According to HSE06 (relaxed in HSE06), Cl_O in low-density a-InGaZnO₄ (4.75 g/cm³) (at an O site originally bonded to Ga at 1.82 Å, In at 2.06 Å, In at 2.11 Å) (remark: a learned potential made the glass; not checked against measurements; one site in one model; a lower form of another sort isn't counted) has an O vacancy filling energy relative to ½Cl₂ (q = 0 empty, q = +1 filled, EF at the CBM, negative if exothermic) of -1.07 eV and an O vacancy filling energy relative to ½Cl₂ (q = +2 empty, q = +1 filled, EF at the CBM, negative if exothermic) of -1.67 eV.